Computed values

formula	case	functional	remark	thermochemical threshold at 0 K [eV]
gas-phase dissociative ionization e⁻ + CH3CO → CH2=C=O⁺ + H + 2 e⁻	parent molecule: acetyl radical	CCSD(T)//ωB97X-D3(BJ)	not checked against measurements	11.36
gas-phase dissociative ionization e⁻ + AsH2(OMe) → AsH(OMe)⁺ + H + 2 e⁻	-	CCSD(T)//ωB97X-D3(BJ)	not checked against measurements	10.87
gas-phase dissociative ionization e⁻ + Ta(OEt)3 → Ta(OEt)2 + OEt⁺ (rearranged) + 2 e⁻	-	ωB97M-V//ωB97X-D3(BJ)	not checked against measurements; a ground state's spin is unsure	10.99
gas-phase EI fragmentation TaO$_{2}$Br + e⁻ → [TaO$_{2}$]⁺ + Br + 2e⁻	-	PBE0-D3(BJ)//ωB97X-D3(BJ)	not checked against measurements	12.61